DFT results

Mn at the Σ3 (111)[1-10] symmetric tilt grain boundary (coherent twin) in fcc Rh, 1.33 solute atoms per nm² by r2SCAN meta-GGA (remark: this method missed its lab check) → segregation energy from its most stable site in bulk Rh (negative if bound) (most stable site) -0.07 eV